Simulation summary

Crystal & Symmetry & Case & Method & Remark & Interatomic distance of the most elongated Ga-N neighbor pair at 28% strain in compression [Å] \\
\hline
GaN & P6$_3$mc & B4 structure, compression ∥ [2$\bar{1}$$\bar{1}$0], uniaxial stress state & r²SCAN & past the peak, where the crystal may have given way; past the first instability in r2SCAN & 1.922 \\